DFT results

Within r2SCAN+SOC, the (110) surface of Pt5Zn [P4/mmm] (9.7 Å film) is found to have a work function of 5.43 eV.
Bi substituting for Te (next to 1 Cd and 3 Zn) in Cd3Zn4S3Te4 [R3m] (1 in 12) was studied in BEEF-vdW, where its theoretical gap between filled and empty levels equals 0.000 eV.